Crystal; Method; Remark; Calculated band gap of the dielectric [eV]
Ti0.2Hf0.8O2 on a 4H-SiC substrate; dielectric-dependent PBE0; a learned potential made the glass; 5.59